Computed values

We ran RPBE on r2SCAN geometries on In on W's site in amorphous W4N (mean over sites) (remark: not checked against measurements; a learned potential made the glass) and found that its substitution energy (against bulk In and bulk W) is 1.54 eV.

When Ag substituting for one Ru atom at a depth of 4.2 Å in Al/Ru-terminated RuAl(110) is calculated with rev-vdW-DF2 (remark: this method missed its lab check on pure metals), the substitution energy (Ag taken from solid Ag, Ru returned to solid Ru) is 0.62 eV.

When one substitutional Zr at a first-layer Si site on Mo/Si-terminated MoSi2(110) in its tetragonal form is calculated with BEEF-vdW on rescaled rev-vdW-DF2 geometries (remark: the same calculation in rev-vdW-DF2 missed its lab check on pure metals), the substitution energy (Zr taken from solid Zr, Si returned to solid Si) is -0.09 eV and the segregation energy (from the like site 4.5 Å deep, negative if this site is favored) is -2.02 eV.

When Pt in place of one Ni atom in the top plane of the ferromagnetic Ni(100) surface is calculated with rev-vdW-DF2 (remark: this method missed its lab check on pure metals), the substitution energy (Pt taken from solid Pt, Ni returned to ferromagnetic solid Ni) is -0.41 eV and the segregation energy (from the like site 5.2 Å deep, negative if this site is favored) is -0.28 eV.

We ran BEEF-vdW on rescaled rev-vdW-DF2 geometries on Ag on one Si site 5.4 Å below the Si-terminated C49-TiSi2(021) surface (axes a < c < b) (remark: the same calculation in rev-vdW-DF2 missed its lab check on pure metals; the real surface would probably be partly covered by its own adatoms) and found that its substitution energy (Ag taken from solid Ag, Si returned to solid Si) is 1.87 eV.

We ran BEEF-vdW on rescaled rev-vdW-DF2 geometries on substitutional Rh at the Si site 2.1 Å below the Ru/Si-terminated CsCl-type RuSi(110) surface (remark: the same calculation in rev-vdW-DF2 missed its lab check on pure metals) and found that its substitution energy (Rh taken from solid Rh, Si returned to solid Si) is 1.95 eV and its segregation energy (from the like site 4.2 Å deep, negative if this site is favored) is -0.20 eV.

When La substituting for Mo in amorphous Mo2C (averaged over sites) is calculated with r2SCAN meta-GGA (remark: not checked against measurements; a learned potential made the glass), the substitution energy (against bulk La and bulk Mo) is 2.37 eV.

We ran r2SCAN+rVV10 on rescaled rev-vdW-DF2 geometries on S in place of one Si atom 1.6 Å below the Ni/Si-terminated NiSi(010) surface (axes b < a < c) (remark: the same calculation in rev-vdW-DF2 missed its lab check on pure metals; metastable, as the impurity lies lower away from the site) and found that its substitution energy (S taken from gaseous H2S minus H2, Si returned to solid Si) is 0.81 eV and its segregation energy (from the like site 5.0 Å deep, negative if this site is favored) is -0.19 eV.

We ran r2SCAN meta-GGA on B substituting for Ta in amorphous Ta50N32O18 (averaged over sites) (remark: not checked against measurements; a learned potential made the glass) and found that its substitution energy (against bulk B and bulk Ta) is 1.26 eV.

When Li substituting for W in amorphous WSi2 (averaged over sites) is calculated with r2SCAN meta-GGA (remark: not checked against measurements; a learned potential made the glass), the substitution energy (against bulk Li and bulk W) is 0.74 eV.

When Ga substituting for Ir in amorphous Ir45Ta55 (averaged over sites) is calculated with PBEsol on r2SCAN geometries (remark: not checked against measurements; a learned potential made the glass; only 2 sites gave a value), the substitution energy (against bulk Ga and bulk Ir) is 0.38 eV.

When substitutional Ir at a site 4.6 Å below the Pt(111) surface is calculated with r2SCAN+rVV10 on rescaled rev-vdW-DF2 geometries (remark: the same calculation in rev-vdW-DF2 missed its lab check on pure metals), the substitution energy (Ir taken from solid Ir, Pt returned to solid Pt) is 0.22 eV.

When substitutional Sn at a site 2.2 Å below the Ti(0001) surface is calculated with rev-vdW-DF2 (remark: this method missed its lab check on pure metals; magnetic, but relaxed without spin), the substitution energy (Sn taken from solid α-Sn, Ti returned to solid Ti) is -0.70 eV.

When Hf substituting for W in amorphous Ru46W28N26 (averaged over sites) is calculated with RPBE on r2SCAN geometries (remark: not checked against measurements; a learned potential made the glass; only 2 sites gave a value), the substitution energy (against bulk Hf and bulk W) is -1.80 eV.

When Pd substituting for one Zr atom at a depth of 1.1 Å in Si-terminated ZrSi2(021) (c shortest, b longest axis (c < a < b)) is calculated with r2SCAN+rVV10 on rescaled rev-vdW-DF2 geometries (remark: the same calculation in rev-vdW-DF2 missed its lab check on pure metals), the substitution energy (Pd taken from solid Pd, Zr returned to solid Zr) is 1.91 eV and the segregation energy (from the like site 4.6 Å deep, negative if this site is favored) is -1.24 eV.

When V at an Ru site in a-Ru70Ta30 (averaged over sites) is calculated with RPBE on r2SCAN geometries (remark: not checked against measurements; a learned potential made the glass), the substitution energy (against bulk V and bulk Ru) is -0.32 eV.